DFT results

Within TASK, GaAl4AsSb4 [Imm2] (at 2 GPa) (remark: doubtful) is found to have a conduction-band effective mass of 0.21 m₀.

Within PBEsol, orthorhombic Ba4SrCaN2Bi2 [No. 65] is found to have a heat of formation of -0.89 eV atom⁻¹.